Computed values

| crystal | case | theory | remark | O 1s XPS BE shift variability between sites (1 SD, n = 9) [eV] |
|---|---|---|---|---|
| amorphous InGaZnO_x (In/Ga/Zn molar ratio 1/4/1) | hydroxyl's O at an O vacancy holding two H (charge +2) | r2SCAN ΔSCF | a learned potential made the glass; some sites aren't minima in HSE06; some sites include a lasting rearrangement of the glass | 0.35 |